Compound & Case & Functional & Result \\
\hline
reactant complex of the gas-phase abstraction Ru(C2H5)Cp(CO)2 + Cl → Ru(CH3CH)Cp(CO)2 + HCl & spin multiplicity 2 & ωB97X-D3(BJ) & r(C–H) of the scissile bond 1.10 Å; MBO of the C–H bond that breaks in the reaction 0.93; separation of the chlorine and hydrogen atoms between which the reaction forms a bond 2.71 Å; Mayer bond order for the chlorine–hydrogen bond established in the course of the reaction 0.00 \\
the gas-phase abstraction Al(CH3)2Cl + CF3 → Al(CH2)(CH3)Cl + CHF3 & - & ωB97X-D3(BJ) & reacting C-H bond length in reactant 1 1.10 Å; Mayer bond order in reactant 1 of the C–H bond involved in the reaction 0.93; Hirshfeld atomic charge on aluminum in reactant 1 0.58 e; Hirshfeld atomic charge of the carbon at the reaction centre in the first reactant -0.31 e \\
transition state of the gas-phase abstraction Cu(P(CH3)3)Cp + Cl → Cu(P(CH2)(CH3)2)Cp + HCl & doublet PES & ωB97X-D3(BJ) & breaking carbon–hydrogen bond distance 1.38 Å; Mayer bond order for the C-H bond being cleaved 0.44; length of the forming Cl–H bond 1.50 Å; Cl–H Mayer bond order (forming bond) 0.58 \\
the gas-phase abstraction Ru(CH2CHCH2)2(cod) + OH → Ru(cyclo[CH2CH2CHCHCH2CHCHCH])(CH2CHCH2)2 + H2O & cod: 1,5-cyclooctadiene & ωB97X-D3(BJ) & reacting C-H bond length in reactant 1 1.11 Å; Mayer bond order in reactant 1 of the C–H bond involved in the reaction 0.94; Hirshfeld atomic charge on ruthenium in reactant 1 0.40 e; Hirshfeld atomic charge of the carbon at the reaction centre in the first reactant -0.08 e \\
gas-phase abstraction Co(Me-amd)2 + OH → Co(CH3NC(CH2)NCH3)(Me-amd) + H2O & Me-amd: N,N'-dimethylacetamidinate & ωB97X-D3(BJ) & reacting C-H bond length in reactant 1 1.10 Å; Mayer bond order in reactant 1 of the C–H bond involved in the reaction 0.94; Hirshfeld atomic charge on cobalt in reactant 1 0.37 e; Hirshfeld atomic charge of the carbon at the reaction centre in the first reactant -0.11 e \\
the gas-phase abstraction SiH(CH3)3 + CF3 → Si(CH3)3 + CHF3 & - & ωB97X-D3(BJ) & length of the newly formed C–H bond in the second product 1.10 Å; Mayer's bond order for the new carbon-hydrogen bond in the second-listed product 0.99; Hirshfeld atomic charge of C in the second reaction product 0.21 e \\
gas-phase abstraction Ti(N(CH3)2)2Cl2 + Cl → Ti(CH3NCH2)(N(CH3)2)Cl2 + HCl & - & ωB97X-D3(BJ) & reacting C-H bond length in reactant 1 1.11 Å; Mayer bond order in reactant 1 of the C–H bond involved in the reaction 0.95; Hirshfeld atomic charge on titanium in reactant 1 0.45 e; Hirshfeld atomic charge of the carbon at the reaction centre in the first reactant -0.05 e \\
transition state of the gas-phase abstraction Rh(MeCp)(chd) + Br → Rh(cyclo[CH2CHCHCHCHCH])(MeCp) + HBr & doublet path; chd: 1,3-cyclohexadiene & ωB97X-D3(BJ) & breaking carbon–hydrogen bond distance 1.44 Å; Mayer bond order for the C-H bond being cleaved 0.39; length of the forming Br–H bond 1.63 Å; Br–H Mayer bond order (forming bond) 0.60 \\